{"compound": "an O vacancy near the interface of monoclinic HfO2(001) on amorphous SiO2", "system": "2.5 Å into the monoclinic HfO2 from interface 1, total charge 0, reaction: among the atoms of the O vacancy + H2, a step that breaks Hf-H and forms Hf-H and Hf-H", "method": "DFT-HSE06", "remark": "one path at one site in one model; a more direct path may be much lower; the start was held apart, and is no minimum; a doubtful saddle; no saddle lies above both ends; not checked against measurements", "forward barrier [eV]": 0.00}
{"compound": "non-defect O atom near the interface of a-InGaZn₄O₇ with an a-Al₂O₃ overlayer", "system": "1.4 Å into the amorphous InGaZn4O7 from interface 2, total charge +1, reaction: O-H → H on another O, sought towards the channel's middle", "method": "HISS", "remark": "one path at one site in one model; not checked against measurements", "forward barrier [eV]": 0.24, "reverse barrier [eV]": 0.70, "reaction energy (final less initial state) [eV]": -0.46}